DFT results

formula	space group	system	method	remark	result
Co2RhNi3Mg6	Immm	+2% biaxial strain in the (001) plane, other dimensions held	r²SCAN+SOC	-	mean density of states in a window of roughly ±0.4 eV centred on EF 0.689 states/eV per atom; ΔE vs. the undeformed cell 8.362 meV/atom; avg. in-plane stress (+ = tension) 4.656 GPa
Ti4NbC4	I4/m	-	MACE-MPA-0 (machine-learned potential)	-	Hill shear modulus 152.3 GPa; Young's modulus E in the Hill approximation 376.8 GPa; C11 454.7 GPa; C12 125.6 GPa; C13 124.1 GPa; C33 490.7 GPa
Li3TaS4	P-43m	-	PBEsol	without LO-TO splitting	highest-frequency Γ mode without LO–TO splitting 456 cm^-1
PtNi7	Fm-3m	-	RPA@PBEsol	doubtful: it includes the strain energy of another functional's geometry	formation energy from the elements -0.08 eV atom⁻¹
Sr2GaAuN	P4/mmm	-	r²SCAN	-	volume 22.5 Å3/atom
B2NP	Pmn21	at 3 GPa	GFN1-xTB (tight binding)	-	volume 8.7 Å3/atom
HfZrTi2N4	Pmm2	-	PBEsol	-	softest optical mode frequency at q = 0 (negative if unstable) 151.5 cm^-1; electron-phonon coupling constant λ 0.325; electronic mean free path ℓ at room temperature 9.578 nm
AgScPbO4	I-4	-	WC	doubtful: it relaxed to a cell whose proportions differ from the given one's by over 8%	formation energy from the elements -1.40 eV atom⁻¹